Within DFT-PBEsol, cleavage fracture on a (0001) plane decorated with Cr_Co substitutional defects in hexagonal Co (space group P6₃/mmc) (chromium sheet concentration 4.78/nm², equivalent to 1 in every 4 primitive planar cells, neutral supercell, split at an interlayer distance of 1.98 Å) (remark: not checked against measurements) is found to have a change in the rigid work of separation per Cr atom (from the pure crystal's) of 0.22 eV, a peak traction (in rigid separation) of 36.5 GPa and a relative change in the peak traction (from the pure crystal's) of 0.7 %.